First-principles data

beta′-LiNiPO4 by r²SCAN+U → shear modulus μ 72 GPa, Young's modulus 183 GPa
Sr2GaIrO6 [C2/m] by r²SCAN, with independent particles → imaginary refractive index k of the film at 365 nm 0.44, 365 nm refractive index (RI) of the film 1.95